When C11H9ClN4OS2 (P-1) is calculated with r2SCAN+rVV10, the conduction-band effective mass along c is 3.9 m0.
When Sr2MgAs2 (Ibam) is calculated with r2SCAN+rVV10, the conduction-band effective mass along c is 0.34 m0, the effective mass of electrons along the crystallographic b axis is 0.41 m0 and the electron effective mass along the a axis is 0.95 m0.
When C12H32N2O9 (C2) is calculated with r2SCAN+rVV10, the electron effective mass along a direction 17° from [001] is 2.6 m0, the effective electron mass at 17° to the a* axis is 4.0 m0 and the effective mass of electrons along the crystallographic b axis is 10 m0.
When ScPaSe4 (C2/m) is calculated with r2SCAN+rVV10, the effective mass of electrons along the crystallographic b axis is 2.5 m0 and the electron effective mass along a direction 2° from [001] is 6.5 m0.